When GeV3O9 (P4/ncc) is calculated with r2SCAN+U, the enthalpy of formation is -2.21 eV atom⁻¹.
We ran r2SCAN on HfFe6Ga6 (Immm) and found that its net magnetization is 1.07 μB/atom.
When Cr2IrB2 (Pnnm, no. 58) is calculated with r2SCAN, the enthalpy of formation is -0.34 eV atom⁻¹.
When DyCu4Al8 (I4/mmm, no. 139) is calculated with r2SCAN, the shear modulus μ is 74 GPa and the elastic modulus (E) is 184 GPa.
When BaAlBO4 (Cm, no. 8) is calculated with r2SCAN+rVV10, the mass per unit volume is 4.23 g/cm^3, the decomposition energy ΔEd (compound minus competing phases) is 33 meV atom⁻¹ and the E_coh is 6.51 eV atom⁻¹.
We ran r2SCAN+rVV10 on RbGeICl2 (Cm, no. 8) and found that its net magnetization is 0.00 μB/atom.
We ran r2SCAN on BaCaPb (Pnma) and found that its mass per unit volume is 5.47 g/cm^3, its decomposition energy ΔEd (compound minus competing phases) is -54 meV atom⁻¹ and its E_coh is 3.10 eV atom⁻¹.
We ran HSE06 on MgCd2S3 (Cmc21) and found that its calculated Eg^dir is 2.98 eV and its calculated E_gap with SO coupling is 2.96 eV.